Calculated properties

Within DFT-r2SCAN, NbCoB (niobium cobalt boride) [P2₁/m] is found to have an energy of formation of -0.54 eV per atom.